DFT results

1. GeS6Sn2 (R-3, no. 148): optPBE-vdW theoretical E_gap 1.1 eV
2. Cu2GeTe4Zn (Ama2, no. 40): DFT-HSE06 theoretical E_gap 0.4 eV
3. CSi5 (R32), -1% biaxial strain in the (0001) plane: PBEsol0 theoretical E_gap 1.4 eV
4. C8H6O2 (P2_1/c, no. 14): HSE06+D3(BJ) theoretical E_gap 3.8 eV
5. CaF2I2Rb2 (I4/mmm, no. 139): OFR2 theoretical E_gap 4.4 eV
6. BrCl3OW (P1, no. 1): DFT-HSE06 theoretical E_gap 2.3 eV
7. ordered MgSe0.25S0.25Te0.5 (P1, no. 1): DD-RSH-CAM theoretical E_gap 3.2 eV
8. Nb2ReS6 (Cm): HSE06+D3(BJ) theoretical E_gap 0.0 eV